| formula | case | functional | remark | log_10 k(800 °C) for barrier crossing by the adsorbed reactant (k in s⁻¹) | log_10 k(1000 °C) for barrier crossing by the adsorbed reactant (k in s⁻¹) |
|---|---|---|---|---|---|
| H-covered Si(110) | reaction GeCl4(g) + H* → GeCl3* + HCl(g) (exchange with a surface group; the two bonds swap partners) at a surface Si atom, 1.25 nm² cell | transition-state theory on HSE06-D3(BJ)//r2SCAN+rVV10 with a ωB97M-V cluster correction | not checked against measurements | 0.8 | 2.8 |